Calculated properties

AuGaGe [No. 216] by r²SCAN -> ε2^inter(0.5 eV) 34, ε2^inter(0.75 eV) 37, ε2^inter(1 eV) 39, ε2^inter(1.25 eV) 25, ε2^inter(1.5 eV) 21, ε2^inter(2 eV) 35